| formula | space group | case | method | electron work function [eV] | experimental value |
|---|---|---|---|---|---|
| Ca$_3$Cu$_2$Al$_7$ intermetallic | R-3m | (10-11)-oriented surface, Ca-terminated, with Al, Ca and Cu beneath | DFT-r2SCAN | 2.81 | - |
| C14 SrMg$_2$ | P6$_3$/mmc | (10-10)-oriented surface, Sr$_2$Mg-terminated, with 2 Mg beneath | DFT-r2SCAN | 2.77 | - |
| ZrTi2N4 | Cmcm | (001) surface, ending in half a plane of ZrN over N | DFT-r2SCAN | 5.17 | - |
| epsilon-TaN | P-62m | (10-11)-oriented surface, N-terminated, with Ta beneath | DFT-r2SCAN | 4.01 | TaN (phase not stated): work function = 4.3 eV (film, approximate, gate metal) |
| (110) FeCoGe4 surface | Cmmm | top layer half a plane of Co, then Ge | DFT-r2SCAN | 4.02 | - |
| Cu$_2$MnAl Heusler alloy | - | (111)-oriented surface, Cu-terminated, with Al beneath | DFT-r2SCAN | 4.04 | - |
| bismuth iron oxide (BiFeO$_4$) | I4$_1$md | (101)-oriented surface, O-terminated, with BiO$_2$, O and Fe beneath | DFT-r2SCAN | 6.07 | - |
| tantalum niobium carbide (Ta$_5$NbC$_6$) | C2/m | (131)-oriented surface, Ta$_5$NbC$_6$-terminated, with Ta$_5$NbC$_6$ beneath | DFT-r2SCAN | 3.57 | - |
| B35 CoSn | - | (10-10)-oriented surface, Sn-terminated, with 2 Co beneath | DFT-r2SCAN | 4.51 | - |
| Ca4YS5 | I4/mmm | (101) surface, ending in half a plane of Ca over S and Y | DFT-r2SCAN | 2.85 | - |
| Hf5Al3N | P63/mcm | (10-11) surface, ending in half a plane of HfAl over HfAl and Hf | DFT-r2SCAN | 3.80 | - |
| Li$_2$Sn$_5$ intermetallic | P4/mbm | (100)-oriented surface, Sn-terminated, with Sn and Li beneath | DFT-r2SCAN | 4.25 | - |
| lanthanum nickel oxide (La$_{16}$Ni$_8$O$_{33}$) | I-4 | (103)-oriented surface, terminated by 5 O (out of 9 O), with O and O beneath | DFT-r2SCAN | 4.84 | - |
| Ru2FeAl | Fm-3m | (111) surface, ending in half a plane of Al over Ru | DFT-r2SCAN | 4.52 | - |
| Y2Mn2Si2C | C2/m | (20-1) surface, ending in C over Y | DFT-r2SCAN | 3.38 | - |
| A15 Cr$_3$Ge | - | (110)-oriented surface, Ge-terminated, with Cr beneath | DFT-r2SCAN | 4.88 | - |
| ScTa4B6 | Cmmm | (021) surface, ending in half a plane of Sc over Ta | DFT-r2SCAN | 3.58 | - |
| strontium niobium oxide (SrNb$_8$O$_{14}$) | Pbam | (110)-oriented surface, terminated by a half layer of Sr$_2$O$_2$, with Nb beneath | DFT-r2SCAN | 3.68 | - |
| strontium bismuth oxide (Sr$_2$Bi$_2$O$_7$) | Imma | (001)-oriented surface, terminated by a half layer of O, with a half layer of Sr$_2$Bi$_2$, a half layer of O and O beneath | DFT-r2SCAN | 5.58 | - |
| SrIrIn$_6$ intermetallic | Pmma | (001)-oriented surface, Sr-terminated, with 2 In beneath | DFT-r2SCAN | 3.16 | - |
| La$_2$MgGa$_7$ intermetallic | P-4m2 | (001)-oriented surface, terminated by a half layer of La, with Ga beneath | DFT-r2SCAN | 2.99 | - |
| strontium manganese ruthenium arsenide (SrMnRuAs$_2$) | I-4m2 | (103)-oriented surface, terminated by a half layer of Mn, with Ru beneath | DFT-r2SCAN | 3.46 | - |
| UFe3B2 | P6/mmm | (10-10) surface, ending in UFe over B | DFT-r2SCAN | 3.90 | - |
| hafnium zinc nitride (Hf$_3$Zn$_3$N) | Fd-3m | (110)-oriented surface, Zn-terminated, with N (out of ZnN), 2 Hf and Hf$_2$Zn$_3$N beneath | DFT-r2SCAN | 4.22 | - |
| lanthanum tin oxide (La$_5$Sn$_2$O$_{12}$) | C2/m | (100)-oriented surface, LaSn$_2$O$_4$-terminated, with 2 O beneath | DFT-r2SCAN | 2.93 | - |
| HfFe6Ga6 | Immm | (011) surface, ending in half a plane of Fe over 2 Ga | DFT-r2SCAN | 4.22 | - |
| manganese silicide (Mn$_{13}$Si$_3$) | P4mm | (101)-oriented surface, Mn$_6$Si$_2$-terminated, with Mn$_7$Si beneath | DFT-r2SCAN | 4.49 | - |
| dysprosium indium nitride (Dy$_3$InN) | Pm-3m | (100)-oriented surface, Dy$_2$N-terminated, with DyIn beneath | DFT-r2SCAN | 3.18 | - |
| SrPd$_5$ intermetallic | P6/mmm | (0001)-oriented surface, terminated by 3 Pd, with SrPd$_2$ beneath | DFT-r2SCAN | 5.04 | - |
| La$_2$Cu$_2$GeSi | P-6m2 | (10-10)-oriented surface, terminated by a half layer of La, with CuGe beneath | DFT-r2SCAN | 1.93 | - |
| Y$_2$Ni$_2$Au intermetallic | Cmmm | (001)-oriented surface, terminated by 2 Y, with Ni$_2$Au beneath | DFT-r2SCAN | 3.18 | - |
| plutonium iridium silicide (PuIr$_2$Si$_2$) | P4/nmm | (100)-oriented surface, PuIr$_2$Si$_2$-terminated, with PuIr$_2$Si$_2$ beneath | DFT-r2SCAN | 4.20 | - |